Au1 C2 S1 V4 [P-6m2, No. 187] by r²SCAN → sulfur 3p occupation number per atom 4.5, occupied S 3p band centre relative to EF -5.93 eV
Ba1 Hg1 O8 Se2 [R-3, No. 148] by r2SCAN shifted to the HSE06 gap → zero-frequency electronic refractive index 1.84, ε_inf 3.37, refractive index at 589 nm 1.87, static electronic birefringence 0.023, birefringence at 589 nm 0.024, Vd 38